First-principles data

- L12 FeNi3 (Pm-3m), ε_[110] = -3%, uniaxial: PBEsol+DMFT calculated electronic band gap 0.00 eV
- rhombohedral KNbO3 (R3m), +2% biaxial strain in the (11-20) plane: r2SCAN strain-induced change in total energy 7.445 meV atom⁻¹, average in-plane normal stress (+ tensile, − compressive) 4.367 GPa
- CsKRb2Ag4Te4 (I4mm): HLE16 electron band mass 0.30 m₀
- Rb2NaInI4 (P2/m): MVS (remark: doubtful) direction-averaged hole mass mh (harmonic mean) 1.229 m₀